DFT results

SrIr2In2 in I4/mmm, (100) face, film thickness 4.5 Å | PBEsol | work function: 3.79 eV
Ta3Mo in Fm-3m, (110) face, film thickness 4.6 Å | vdW-DF3-opt2 | work function: 4.75 eV
Ti2GeSi3 in Pmm2, (110) surface, 9.0 Å film | r2SCAN | work function: 3.94 eV
CaTi2N3 in Immm, (010) surface, 6.2 Å film | r2SCAN | work function: 2.60 eV
Sr2Ir2CuSi3 in Amm2, (010) face, film thickness 6.3 Å | r2SCAN | work function: 3.71 eV
Hf2Se3 in P21/m, (010) face, film thickness 11.0 Å | PBEsol | work function: 4.46 eV
Ag3Zn3Al2 in C2/m, (010) face, film thickness 11.4 Å | HSE06 | work function: 4.47 eV
Zr3CuAl3Si2 in P-62m, (10-10) face, film thickness 11.6 Å | optB88-vdW | work function: 3.37 eV
Sc3SbSe2 in C2/c, (010) face, film thickness 5.9 Å | r2SCAN | work function: 3.77 eV
Y8RuCu2 in C2/m, (100) face, film thickness 8.1 Å | WC | work function: 2.34 eV
Ca2MgIn6 in P-3m1, (11-20) face, film thickness 9.6 Å | HSE12s | work function: 3.93 eV
AuZn5 in P-62m, (10-10) face, film thickness 12.4 Å | vdW-DF2 | work function: 4.23 eV